Calculated properties

interstitial C near the SiO2/4H-SiC interfaces on both polar faces, 4.5 Å deep in a-SiO2 on C-face 4H-SiC (000-1), interface 2, bonded to 1 O and 1 Si in charge state +2, to 1 O and 2 Si in charge state -2 by HISS (remark: one site in one model; includes a wider rearrangement of the stack; not converged with the cell's size; the same calculation in HSE06 missed its lab check) => +2/+1 trap level above the valence band edge of 4H-SiC 0.03 eV
interstitial carbon near the 4H-SiC(0001)/Al2O3 interface, 3.6 Å into the 4H-SiC from interface 2, the C face, (000-1), of 4H-SiC against Al2O3, bonded to 1 C + 3 Si at charge +2, bonded to 1 C + 3 Si at charge -2 by HISS (remark: one site in one model; includes a wider rearrangement of the stack; not converged with the cell's size; the same calculation in HSE06 missed its lab check) => -1/-2 trap level above the valence band edge of 4H-SiC 2.84 eV